Q: What does HSE06 give for CuHf₂P₃ (P4̄m2)?
A: The lowest ω_opt(Γ) (< 0 if imaginary) is 56.72 cm-1.

Q: What does MACE-MPA-0 (machine-learned potential) give for MoPt₂ (I4/mmm)?
A: The lowest ω_opt(Γ) (< 0 if imaginary) is 96.31 cm-1.